r2SCAN+rVV10 gives C_i in trigonal Te in No. 152 a nearest-neighbor C-Te distance (charge state +2) of 2.06 angstrom, a nearest-neighbor C-Te distance (charge state +1) of 2.06 angstrom, a nearest-neighbor C-Te distance (charge state 0) of 2.05 angstrom, a nearest-neighbor C-Te distance (charge state -1) of 2.05 angstrom and a nearest-neighbor C-Te distance (charge state -2) of 2.04 angstrom.
DD-RSH-CAM predicts that C on Te's site in rhombohedral Bi2Te3 in R-3m (on the 6c site with 3 Bi + 2 Te neighbours at a mean 3.36 Å) (remark: this charge state isn't settled) has a nearest-neighbor C-Te distance (charge state +4) of 2.01 angstrom, an off-center displacement of C (charge state +4) of 4.57 angstrom, a nearest-neighbor C-Te distance (charge state +1) of 2.12 angstrom, an off-center displacement of C (charge state +1) of 1.18 angstrom, a nearest-neighbor C-Bi distance (charge state -1) of 2.33 angstrom and an off-center displacement of C (charge state -1) of 0.94 angstrom.